Ba2HfO4 in I4/mmm by HSE06 → computed least direct gap 5.07 eV, density 7.36 g/cm³, energy above competing phases -11 meV/atom
Mo1 O2 S2 W1 in No. 26 by r2SCAN+rVV10 → magnetic moment 0.00 μB per atom
Ge1 Hf1 O6 Ti1 in No. 14 by HSE06 → computed band gap 4.68 eV
InGa7N8 in Cm by r2SCANh → formation energy -0.57 eV per atom
MgRh2PdBi2 in Cmmm, (111) surface by r2SCAN → surface energy 0.59 J/m²
C2 Cr1 U1 in No. 62 by r2SCAN → largest atomic moment 1.49 μB, magnetisation 0.00 T, size of the spin polarisation at Fermi level 0.00 %, lead of parallel spins over the best other order -56 meV per magnetic atom
Ge1 Pb1 Te2 in No. 160 by r2SCAN → volume 31.3 Å³ per atom
O6 Pt2 V1 in No. 12 by r2SCAN+U (remark: the magnetic order is undecided) → magnetic moment 0.04 μB per atom
Be2 Ni3 Si4 in No. 44 by r2SCAN → phonon-limited resistivity at 300 K 14.6 μΩ cm
C3 Tc2 Zr2 in No. 12, spin-orbit: if heavy by r2SCAN → logarithmic mean energy of the phonons that couple in r2SCAN, with any correction for spin-orbit coupling 25.9 meV, product of λ and the phonons' mean square energy in r2SCAN, with any correction for spin-orbit coupling 495 meV²
zircon-type YAsO4 in I41/amd, temperature: 300 by Boltzmann equation in r2SCAN → mean lattice thermal conductivity in r2SCAN at 300 K 13.4 W/(m K), lattice thermal conductivity in its worst direction at 300 K by the Boltzmann equation in r2SCAN 11.14 W/(m K), ratio of the best direction's lattice thermal conductivity to the worst's at 300 K by the Boltzmann equation in r2SCAN 1.62, mean width of the phonons, as a share of their frequency, at 300 K by the Boltzmann equation in r2SCAN 1.22 %, share of the lattice thermal conductivity that is tunnelling between modes at 300 K by the Boltzmann equation in r2SCAN 3.31 %
Hg1 K1 Sb1 Te3 in No. 31 by G0W0 with spin-orbit coupling → computed band gap 1.69 eV
Li1 S2 V1 in No. 194 by r2SCAN → shear modulus 56 GPa, Young's modulus 130 GPa
Al1 S4 V1 in No. 23, (1 0 0)-oriented surface by r2SCAN+rVV10 → ionization energy 6.48 eV
Bi2 Mo3 Te3 in No. 12, (2 0 -1)-oriented surface by r2SCAN+rVV10 → surface energy 0.22 J/m²
NiAlSi in Cmce by r2SCAN → volume 13.6 Å³ per atom